| crystal | case | method | remark | log10 θeq of the intact molecule at 250 °C, neglecting reactions |
|---|---|---|---|---|
| non-crystalline HfO2 with 6.7 surface OH groups per square nanometer | tetrakis(dimethylamido)hafnium adsorbed on a full inhibitor layer of benzoic acid (bound by PhCOOH + OH* → C7H5O2* + H2O; 5.0 per nm²), in-plane cell area 1.19 nm², pressure of the gas 10 Pa | transition-state theory on HSE06-D3(BJ)//r2SCAN+rVV10 | not checked against measurements; one patch of a glass that a learned potential made; with estimated vibrations | -8.5 |